Relaxed structures from a DFT study of the aqueous cleavage of the Si-H bond of SiH(SiH3)2-H (a cluster model of silicon) by F⁻; no further explicit waters

They can include metastable forms and fragments. Learned potentials proposed many of the starting structures.

An intermediate (1 F, 8 H and 3 Si atoms, charge -1, singlet), relaxed in B3LYP-D4 in a continuum of water:
12
pbc="F F F"
Si 0.409 0.182 -1.742
Si -0.725 0.846 0.394
Si 0.266 -1 1.446
H -2.037 0.697 -0.308
F -1.578 1.394 1.876
H 0.056 -1.16 -2.333
H 0.09 1.125 -2.876
H 1.917 0.16 -1.759
H 0.007 2.15 0.328
H -0.14 -2.26 0.754
H -0.019 -1.212 2.899
H 1.752 -0.923 1.32
